[HSE06] ZrScP2 (I41/amd) (remark: doubtful: it includes the strain energy of another functional's geometry): ΔE_f = -1.64 eV/atom
[PBEsol] RuSbAs (Pmn21): ΔE_f = -0.32 eV/atom